Calculated properties

NiAs-type NiSe was studied in PBEsol, where its formation energy from the elements equals -0.3 eV atom⁻¹. Experiment gives NiSe (phase not stated) a formation enthalpy of -14.1 kcal/mol (298 K). Within RPBE, Cs2HfCdBr6 (P-3m1) is found to have a formation energy from the elements of -1.6 eV atom⁻¹. Within r2SCAN, SrAl₂HfO₆ (R32) is found to have a formation energy from the elements of -3.3 eV atom⁻¹. In₃Al₅P₈ (Cm) was studied in BLYP+D3 (remark: doubtful: it includes the strain energy of another functional's geometry), where its formation energy from the elements equals -0.7 eV atom⁻¹. In₄Se₃S (P3m1) was studied in PBEsol+D3, where its formation energy from the elements equals -0.5 eV atom⁻¹. Within PBEsol, Pb₂SnTiS₆ (Amm2) is found to have a formation energy from the elements of -0.6 eV atom⁻¹. V₂IrNiSi₂ (R3m) was studied in PBEsol, where its formation energy from the elements equals -0.5 eV atom⁻¹. Within rev-vdW-DF2, SnGe₃Se₄ (Pm) is found to have a formation energy from the elements of -0.3 eV atom⁻¹. Within PBEsol, Nb₃VC₄ (Pm-3m) (remark: doubtful) is found to have a formation energy from the elements of -0.6 eV atom⁻¹. Within PBE, TaPtSe₄ (P2/m) (remark: doubtful: it includes the strain energy of another functional's geometry) is found to have a formation energy from the elements of -0.5 eV atom⁻¹. Nb₃TaC₃Si (P3m1) was studied in LDA (remark: doubtful: it includes the strain energy of another functional's geometry), where its formation energy from the elements equals -0.7 eV atom⁻¹. Within PBE, Cs2FeCdC6N6 (Fm-3m) is found to have a formation energy from the elements of -0.2 eV atom⁻¹.